We ran Quantum ESPRESSO (PBE, equivalent core) on the H2N-Si-CH2-Si-CH3 dimer structure and found that its Si 2p shift of the left atom is 0.76 eV and its Si 2p shift of the right atom is 0.63 eV.
When a −1% strained surface of HS–Si–CH2–Si–NH2 dimers is calculated with r2SCAN ΔSCF with a full core hole, the Si 2p shift of the left atom is 0.87 eV and the Si 2p shift of the right atom is 0.69 eV.